Calculated properties

crystal; symmetry; theory; E_f [eV per atom]
InGaPAs; P3m1, No. 156; DFT-PBEsol; -0.25